Formula  System  Theory  Remark  Nearest Si neighbor distance of the B solute [Å]  Nearest Ti neighbor distance of the B solute [Å]  Bader charge of the B solute [e]  Voronoi volume of the B solute [Å³]
B substituting for Si at the metastable form of the coincidence interface of C54 TiSi2(001) with N-terminated TiN(111)  most stable site, one solute atom per 1.38 nm², matched at 7:19 surface cells, rotated by 4.2°, TiN strained by -3.1% and -3.6%, with a the shortest axis and c the longest  DFT-r2SCAN  an idealized interface, with no sites tried inside the TiN; the clean interface may be only metastable  1.94  2.36  -2.28  11.2